DFT results

crystal; space group; case; functional; remark; result; measured
Ag2TeS2Se; Cmc21; antimony at the selenium position (SbSe), on 1 of 4 sublattice sites; mTASK; -; "calculated widest gap near the Fermi level 0.688 eV; calculated gap between filled and empty levels 0.000 eV"; -
Ba2CaPbTi4O12; Fmm2; -; MACE-MPA-0+D3(BJ) (machine-learned potential); doubtful: the cell and its end members may not have kept one structure; energy of mixing from BaPbTi2O6 and BaCaTi2O6 in the Pmm2 structure -0.253 meV/atom; -
FeVTa2(110) surface; Fm-3m; 4.3 Å thick; HSE06; -; density of states within about 0.2 eV of the Fermi level 0.503 states/eV per atom; -
Zn2KRbP2(11-20) surface; P-3m1; 6.1 Å thick; r2SCAN+rVV10; -; electron affinity 2.58 eV; -
Li2RbKTe2; P4mm; -; PBEsol; -; volume 30.3 Å³ per atom; -
Zn2CaRb2S4; C2/m; -; HSE06; -; shortest distance between two atoms 2.281 Å; -
Al4GaLa3O12; Cm; -; PBEsol; -; calculated band gap 3.57 eV; -
Fr2TaCl6; Fm-3m; -; PBEsol; -; "Poisson's ratio (Hill average) 0.284; longitudinal speed of sound in a polycrystal 1.922 km/s; transverse speed of sound in a polycrystal 1.055 km/s; elastic Debye temperature 111.4 K"; -
In6N3PAs2(10-10) surface; P31m; 17.3 Å thick; LDA; -; calculated band gap 0.00 eV; -
TiCu2Al; Fm-3m; Re substituting for Cu, 1 in 16; rev-vdW-DF2; -; density of states within about 0.4 eV of the Fermi level 0.434 states/eV per atom; -
PdCo4Hf5(110) surface; P4/mmm; 8.8 Å thick; r2SCAN+rVV10; doubtful: it includes the strain energy of another functional's geometry; surface energy 2.28 J/m²; -
MnTi19Ge14; P312; -; LDA; -; "density of states within about 0.4 eV of the Fermi level 0.759 states/eV per atom; spin polarisation near the Fermi level 2.42 %; largest spin moment on one atom 1.637 μB"; -
Mo4Se7S; R3m; iodine at the selenium position (ISe) (site 3 of 3), on 1 of 14 sublattice sites; r2SCAN+D3(BJ); -; "lattice constant a 6.600 Å; lattice constant c 19.69 Å; mean distance from the doped site to its 3 nearest neighbours 2.807 Å; change in volume per atom 2.281 %"; -
SnGe; R3m; neutral Sn vacancy (site 4 of 7), 42-atom cell; rev-vdW-DF2; -; density of states within about 0.4 eV of the Fermi level 0.224 states/eV per atom; -
SnAgBa; P4/nmm; neutral vacant barium site (VBa), supercell size: 24 atoms, reference: pure elements; optB88-vdW; doubtful: it includes the strain energy of another functional's geometry; defect formation energy 2.86 eV; -
GeBi4Te7; P-3m1; molybdenum at the germanium position (MoGe), on 1 of 4 sublattice sites; HISS; doubtful: the moment doesn't fit the electron count, so bands are partly filled on this k-mesh; "calculated widest gap near the Fermi level 1.065 eV; calculated gap between filled and empty levels 0.000 eV; net spin moment of the cell 3.002 μB; largest spin moment on one atom 2.674 μB"; undoped GeBi4Te7 (P-3m1): band gap = 0.21 eV (electrical resistivity)
SnTa2O6(110) surface; C2/m; 14.1 Å thick; HSE06; doubtful: the cells may differ in a second way, such as a distortion that only some of them made, so their differences needn't come from the stated change; calculated band gap 3.65 eV; -
Mo7Nb; R-3m; scandium at the niobium position (ScNb), on 1 of 4 sublattice sites; HISS; -; density of states within about 0.4 eV of the Fermi level 0.373 states/eV per atom; -
2H ε-GaSe; -; beryllium at the selenium position (BeSe) (site 1 of 2), on 1 of 16 sublattice sites; rVV10; doubtful; substitution energy 3.59 eV; -
EuVO4; I41/a; -; r2SCAN; -; volume 12.3 Å³ per atom; -
AgRh2Zr2(100) surface; P4/mbm; 3.7 Å thick; r2SCAN+SOC; -; work function 3.91 eV; -
24R-SiC; -; -; sX-LDA; -; "calculated widest gap near the Fermi level 2.271 eV; calculated gap between filled and empty levels 2.271 eV"; band gap = 2.73 eV (24R, 8 K, exciton energy gap)
V2NAs(11-20) surface; P63/mmc; 7.6 Å thick; r2SCAN+rVV10; -; work function 4.73 eV; -
Al2In2PSb3; P1; -; HISS+SOC; -; "calculated widest gap near the Fermi level 1.048 eV; calculated gap between filled and empty levels 1.048 eV"; -